crystal	case	method	remark	result
a-HfO2 with an OH site density of 6.7 sites/nm²	reaction [C6H6O3P]* + HfCl4 → Cl* + [C6H6O3P]HfCl3* at a full inhibitor layer of phenylphosphonic acid (bound by PhPO3H2 + OH* → PC6H5O3* + H* + H2O; 3.3 per nm²), 1.19 nm² surface unit cell, gas-phase pressure of 10 Pa	transition-state theory on HSE06-D3(BJ)//r²SCAN+rVV10	not checked against measurements; from a constrained structure, not a true saddle; one patch of a glass that a learned potential made; the top may be a constrained point on the way into the layer; the top of the way in, as none of the reaction's own was located; with estimated vibrations	activation energy for reaction out of the adsorbed state from the Arrhenius equation at 250 °C 0.64 eV; decadic logarithm of the rate coefficient in s⁻¹ for reaction out of the adsorbed state at 250 °C 7.3; log10 of the site-normalized forward reaction rate in s⁻¹ at 250 °C, treating the reaction as irreversible 3.9
clean (100)-oriented TiN surface	reaction [C6H5N]H* + ZnEt2 → [C6H5N]ZnEt* + C2H6 (ZnEt2 = diethylzinc) at a full inhibitor layer of aniline (bound by aniline → C6H6N* + ½ H2; 4.5 per nm²), less one molecule per cell,, 1.78 nm² surface unit cell, gas-phase pressure of 10 Pa	transition-state theory on optB88-vdW//r²SCAN+rVV10	not checked against measurements; its electronic state is in doubt; with estimated vibrations	activation energy for reaction out of the adsorbed state from the Arrhenius equation at 250 °C 1.69 eV; decadic logarithm of the rate coefficient in s⁻¹ for reaction out of the adsorbed state at 250 °C -3.0; log10 of the reverse rate constant in s⁻¹ at 250 °C -10.7; activation energy from the local Arrhenius slope for gaseous product desorption at 250 °C 0.29 eV; decadic logarithm of the rate constant for release of the gaseous product from the surface in s⁻¹ at 250 °C 10.5